Calculated properties

formula & space group & system & method & remark & ΔE$_{sub}$ [eV] \\
\hline
Co$_{2}$Zr & No. 227 & substitutional iridium impurity at the cobalt site (Ir$_{\mathrm{Co}}$), 1 in 16 & SevenNet-0 (machine-learned potential) & - & -0.74 \\
6R-CaSi2 & R-3m & La substituting for Ca, 1 in 8 & PBE & - & -0.30 \\
AlGa$_{3}$In$_{2}$Sb$_{6}$ & No. 156 & substitutional germanium impurity at the antimony site (Ge$_{\mathrm{Sb}}$) (site 6 of 6), 1 in 18 & MACE-MPA-0 (machine-learned potential) & - & 0.66 \\
Hf5N5O2 & C2/m & V substituting for Hf (next to 4 N and 2 O), 1 in 15 & PBE & doubtful & 2.06 \\
Co$_{7}$Fe$_{9}$ & No. 221 & substitutional manganese impurity at the iron site (Mn$_{\mathrm{Fe}}$) (next to 8 Fe), 1 in 18 & PBEsol & - & 0.47 \\
ordered InP$_{0.5}$Sb$_{0.5}$ & No. 160 & substitutional cadmium impurity at the indium site (Cd$_{\mathrm{In}}$) (next to 1 P and 3 Sb), 1 in 14 & RPBE & doubtful: it includes the strain energy of another functional's geometry & 0.56 \\
cadmium sulfide & No. 186 & substitutional iodine impurity at the sulfur site (I$_{\mathrm{S}}$) (site 2 of 4), 1 in 24 & r2SCAN & doubtful: it includes the strain energy of another functional's geometry & 1.45 \\
silicon carbide & No. 156 & substitutional aluminum impurity at the silicon site (Al$_{\mathrm{Si}}$) (site 2 of 5), 1 in 20 & PBEsol & - & 1.75 \\